DFT results

ωB97M-V//ωB97X-D3(BJ) gives the gas-phase dissociative electron attachment e⁻ + HfI(NMe2) → HfI + NMe2⁻ (remark: not checked against measurements) a thermodynamic threshold (T = 0 K) of 3.64 eV.